With HSE06 on r2SCAN geometries, we obtain for an O atom (bonded to 1 In, 1 Ga and 2 Zn; 2.91 Å from the defect) at an O vacancy (charge 0; the missing O was bonded to 3 In and 1 Zn; nearest metals In at 1.4 Å, In at 2.0 Å, In at 2.7 Å, Zn at 2.7 Å and Ga at 3.1 Å) in amorphous InGaZnO4 generated with a cooling rate of 3 K/ps (remark: such values missed their lab check; a learned potential made the glass; it may ionize in a larger cell; the sign means little, as η is near 1) a ¹⁷O C_Q of 2.49 MHz.